Calculated properties

1. BaAgTeCl [P4/nmm], temperature: 300, bands: hse06, doping: 19: Boltzmann transport with scattering in proportion to the density of states (r²SCAN's bands fitted to HSE06's, with spin-orbit coupling) Seebeck coefficient at room temperature and an electron concentration of 10¹⁹ cm⁻³ (scattering rate proportional to the DOS) -144 μV K⁻¹, thermopower at room temperature for 10¹⁹ cm⁻³ hole doping with a scattering rate proportional to the density of states 208 μV K⁻¹
2. monoclinic Zr₂SnO₅ [P2₁/c], gap: G0W0, wavelength: 589, thickness: 500: G0W0 from r²SCAN computed G0W0 band gap to which the spectrum is shifted 3.63 eV
3. chalcopyrite silver thiogallate [I-42d]: HSE06 hybrid DFT computed bandgap 2.25 eV; vs lab value: band gap 2.73 eV
4. tetragonal ThIr₃P [I4mm]: DFT (PBEsol) heat of formation -0.91 eV/atom
5. monoclinic CsAlS₂ [C2/c]: r2SCAN meta-GGA V/N 31.4 Å³/atom
6. tetragonal Tl₄BaS₃ [I4/mcm]: HSE06 hybrid DFT computed bandgap 1.04 eV
7. orthorhombic Nb₅B₈F₂ [Immm]: r2SCAN meta-GGA heat of formation -1.11 eV/atom
8. monoclinic Y₂Ti₂O₇ (yttrium dititanate) [P2₁]: at 0 K, r²SCAN largest clamped electro-optic coefficient 12.11 pm/V, clamped (n³r)_max 137.2 pm/V, largest clamped electro-optic figure of merit n³r/ε with ε along the field 4.64 pm/V
9. vacancy-ordered double perovskite Rb2SnBr6 [Fm-3m]: r2SCAN meta-GGA theoretical density 4.10 g/cm^3, formation energy with respect to competing phases -82 meV atom⁻¹, atomisation energy per atom 2.81 eV/atom
10. orthorhombic SrZn₂O₃ [Immm]: r2SCAN meta-GGA electron density-of-states effective mass 0.31 m_e, lightest principal electron mass 0.29 m_e, electron effective mass in the heaviest direction 0.34 m_e, energy separation to the next conduction band at the CBM 3.00 eV, valence-band DOS effective mass 3.47 m_e, hole effective mass in the lightest direction 0.47 m_e
11. TlGa2Cl7 [C2]: r2SCAN meta-GGA theoretical density 3.19 g/cm^3, formation energy with respect to competing phases -2 meV atom⁻¹, atomisation energy per atom 3.03 eV/atom
12. RbAuS [Cmcm], gap: HSE06, wavelength: 589, thickness: 500: an independent-particle absorption spectrum (r²SCAN+rVV10, shifted to HSE06's gap) Abbe number 14.0
13. AlB2-type TaB2 [P6/mmm]: r2SCAN meta-GGA computed bandgap 0.00 eV; vs lab value: band gap 0 eV (metallic, no gap)
14. antiperovskite Mn₃InN [Pm-3m]: r2SCAN meta-GGA V/N 13.7 Å³/atom
15. cubic PtCdSb [F-43m]: DFT (PBEsol) Allen–Dynes logarithmic average frequency 9.0 meV, defect-free London length λL 39 nm, coherence length ξ of the defect-free superconductor 5728 nm, λ × mean-squared phonon energy 55 meV²
16. tetragonal SrCaTiO₄ [I4mm]: r2SCAN meta-GGA magnetic moment per atom 0.00 Bohr magnetons per atom